At the r2SCAN+rVV10 level, W on In's site in zinc-blende InP [F-43m] (remark: this charge state isn't settled) shows a tungsten Bader net charge at a total defect charge of 0 of 1.05 e. At the r²SCAN level, W incorporated on the Si sublattice in GeSi3 [P-4m2, #115] (ordered alloy, 1c site with 4 Si nearest neighbors at an average distance of 2.36 Å) (remark: may be far off, from a poor partition) shows a tungsten Bader net charge at a total defect charge of 0 of 0.21 e and a tungsten Bader net charge at a total defect charge of -1 of 0.10 e. At the r²SCAN level, W in an interstitial position in GaAl7N8 [Cm, #8] (ordered alloy) shows a tungsten Bader net charge at a total defect charge of +5 of 2.12 e, a tungsten Bader net charge at a total defect charge of +4 of 1.75 e, a tungsten Bader net charge at a total defect charge of +1 of 0.63 e, a tungsten Bader net charge at a total defect charge of 0 of 0.03 e, a tungsten Bader net charge at a total defect charge of -1 of 0.18 e and a tungsten Bader net charge at a total defect charge of -2 of 0.03 e. At the r²SCAN level, W incorporated on the Ge sublattice in hexagonal GeO2 shows a tungsten Bader net charge at a total defect charge of +2 of 3.08 e, a tungsten Bader net charge at a total defect charge of +1 of 2.74 e and a tungsten Bader net charge at a total defect charge of 0 of 2.38 e. At the r2SCAN+rVV10 level, W on Hf's site in 1T-HfS2 [P-3m1] shows a tungsten Bader net charge at a total defect charge of +2 of 1.99 e, a tungsten Bader net charge at a total defect charge of +1 of 1.88 e, a tungsten Bader net charge at a total defect charge of 0 of 1.73 e and a tungsten Bader net charge at a total defect charge of -1 of 1.54 e. According to r²SCAN, W in an interstitial position in rutile SnO2 [P42/mnm, #136] (remark: the guest may have taken a host atom's site) has a tungsten Bader net charge at a total defect charge of +6 of 3.11 e. According to r²SCAN, interstitial W in Si2ON2 [Cmc21] (remark: this charge state isn't settled) has a tungsten Bader net charge at a total defect charge of +3 of 1.81 e. At the r²SCAN level, W on Ca's site in CaF2 [Fm-3m] shows a tungsten Bader net charge at a total defect charge of +4 of 3.56 e, a tungsten Bader net charge at a total defect charge of +3 of 3.16 e, a tungsten Bader net charge at a total defect charge of +2 of 2.71 e, a tungsten Bader net charge at a total defect charge of +1 of 2.18 e and a tungsten Bader net charge at a total defect charge of 0 of 1.54 e. At the r²SCAN level, W in an interstitial position in α-AlF3 (remark: this charge state isn't settled) shows a tungsten Bader net charge at a total defect charge of +5 of 3.15 e, a tungsten Bader net charge at a total defect charge of +4 of 2.71 e, a tungsten Bader net charge at a total defect charge of +3 of 2.18 e, a tungsten Bader net charge at a total defect charge of +2 of 1.51 e, a tungsten Bader net charge at a total defect charge of +1 of 0.90 e and a tungsten Bader net charge at a total defect charge of 0 of 0.29 e. According to r²SCAN, W on C's site in C [Fd-3m] has a tungsten Bader net charge at a total defect charge of +2 of 1.89 e, a tungsten Bader net charge at a total defect charge of +1 of 1.73 e, a tungsten Bader net charge at a total defect charge of 0 of 1.46 e and a tungsten Bader net charge at a total defect charge of -1 of 1.20 e. According to r²SCAN, W on Cu's site in Cu2O [Pn-3m] has a tungsten Bader net charge at a total defect charge of +1 of 1.43 e, a tungsten Bader net charge at a total defect charge of 0 of 1.28 e and a tungsten Bader net charge at a total defect charge of -1 of 1.17 e. At the r²SCAN level, W in an interstitial position in 4H-SiC shows a tungsten Bader net charge at a total defect charge of +4 of 1.15 e, a tungsten Bader net charge at a total defect charge of +3 of 0.83 e, a tungsten Bader net charge at a total defect charge of +2 of 0.40 e, a tungsten Bader net charge at a total defect charge of +1 of 0.22 e and a tungsten Bader net charge at a total defect charge of 0 of 0.05 e. According to r²SCAN, W in an interstitial position in tetragonal PbTiO3 [P4mm, #99] (remark: the guest may have taken a host atom's site; this charge state isn't settled) has a tungsten Bader net charge at a total defect charge of +6 of 3.13 e, a tungsten Bader net charge at a total defect charge of +5 of 3.01 e and a tungsten Bader net charge at a total defect charge of +3 of 2.76 e. According to r²SCAN, W in an interstitial position in baddeleyite (ZrO2) has a tungsten Bader net charge at a total defect charge of 0 of 1.05 e. At the r²SCAN level, W incorporated on the Sc sublattice in bixbyite Sc2O3 (lattice site of multiplicity 8 and Wyckoff letter a, bonded to 6 O, bond lengths averaging 2.12 Å) shows a tungsten Bader net charge at a total defect charge of +3 of 3.19 e, a tungsten Bader net charge at a total defect charge of +2 of 2.82 e, a tungsten Bader net charge at a total defect charge of +1 of 2.42 e, a tungsten Bader net charge at a total defect charge of 0 of 1.98 e and a tungsten Bader net charge at a total defect charge of -1 of 1.64 e. According to r2SCAN+rVV10, W in an interstitial position in 3R-MoS2 [R3m, #160] has a tungsten Bader net charge at a total defect charge of +2 of 1.41 e, a tungsten Bader net charge at a total defect charge of +1 of 1.31 e and a tungsten Bader net charge at a total defect charge of 0 of 1.25 e. According to r2SCAN+rVV10, W in an interstitial position in cubic GaSb (remark: this charge state isn't settled) has a tungsten Bader net charge at a total defect charge of +2 of 0.43 e. According to r²SCAN, W in an interstitial position in wurtzite InN has a tungsten Bader net charge at a total defect charge of +4 of 2.26 e. According to r²SCAN, interstitial W in rhombohedral YOF [R-3m] (remark: this charge state isn't settled) has a tungsten Bader net charge at a total defect charge of +6 of 3.06 e, a tungsten Bader net charge at a total defect charge of +4 of 2.32 e, a tungsten Bader net charge at a total defect charge of +3 of 1.92 e, a tungsten Bader net charge at a total defect charge of +2 of 1.54 e, a tungsten Bader net charge at a total defect charge of +1 of 1.13 e and a tungsten Bader net charge at a total defect charge of 0 of 0.73 e. According to r²SCAN, W in an interstitial position in wurtzite AlN (remark: this charge state isn't settled) has a tungsten Bader net charge at a total defect charge of +3 of 1.23 e and a tungsten Bader net charge at a total defect charge of +2 of 0.80 e. At the r²SCAN level, W on Hf's site in HfZrO4 [P21] (an ordered alloy) shows a tungsten Bader net charge at a total defect charge of -4 of 1.07 e. At the r²SCAN level, W incorporated on the Zr sublattice in Pb2ZrTiO6 [R3m, #160] shows a tungsten Bader net charge at a total defect charge of +2 of 3.11 e and a tungsten Bader net charge at a total defect charge of +1 of 2.85 e. According to r2SCAN+rVV10, W in an interstitial position in wurtzite CdS [P63mc, #186] has a tungsten Bader net charge at a total defect charge of +3 of 1.46 e, a tungsten Bader net charge at a total defect charge of +2 of 1.30 e and a tungsten Bader net charge at a total defect charge of +1 of 1.05 e. At the r²SCAN level, W in an interstitial position in β-Ga2O3 [C2/m, #12] shows a tungsten Bader net charge at a total defect charge of +6 of 3.15 e, a tungsten Bader net charge at a total defect charge of +5 of 2.87 e, a tungsten Bader net charge at a total defect charge of +4 of 2.45 e, a tungsten Bader net charge at a total defect charge of +3 of 2.30 e and a tungsten Bader net charge at a total defect charge of +2 of 1.88 e. At the r²SCAN level, W on B's site in zinc-blende BP [F-43m] shows a tungsten Bader net charge at a total defect charge of +1 of 0.94 e, a tungsten Bader net charge at a total defect charge of 0 of 0.76 e and a tungsten Bader net charge at a total defect charge of -1 of 0.63 e.